r2SCAN+rVV10 run on atomic Cl adsorbate on dimer-reconstructed Ge(100)-(2×1) carrying one H per dimer atom, adsorbate density 0.78 nm^-2 (remark: a self-trapped state could be lower; the gap nearly closes, so it's sensitive to the cell and method) finished: length of the shortest adsorbate-to-surface Cl-Ge bond = 2.45 Å